{"formula": "monoclinic Mg4Mo2O9", "sg": "No. 15", "xc": "r2SCAN+U", "n-type DOS effective mass [m_0]": 12, "Nc at 300 K [cm^-3]": 1e+21, "CB1–CB2 separation within the CBM spin channel [eV]": 0.00, "absolute energy difference between the majority- and minority-spin conduction band edges [eV]": 0.51, "hole effective mass [m_0]": 14, "valence-band density-of-states effective mass [m_0]": 10}
{"formula": "monoclinic GeSi2S6", "sg": "No. 15", "xc": "r2SCAN meta-GGA", "n-type DOS effective mass [m_0]": 0.73, "Nc at 300 K [cm^-3]": 1.6e+19, "E_CB2 − E_CB1 [eV]": 0.89, "hole effective mass [m_0]": 1.2, "valence-band density-of-states effective mass [m_0]": 1.4, "NV (300 K) [cm^-3]": 4.1e+19}